First-principles data

- amorphous In-Ga oxide (In:Ga = 3:1), H atom (neighbours In at 1.81 Å (which has 5 O), In at 1.92 Å (5 O); nearest O at 2.60 and 2.61 Å; H at 2.06 Å) at an O vacancy holding two H (charge 0; as two H on metals; the missing O was bonded to 4 In; nearest metals In at 2.2 Å, In at 2.2 Å, In at 2.2 Å, In at 2.4 Å and In at 3.7 Å): LAK on r2SCAN geometries (remark: such values missed their lab check, which had only other elements; a learned potential made the glass) ²H C_Q 0.057 MHz, electric-field-gradient (EFG) asymmetry η 0.51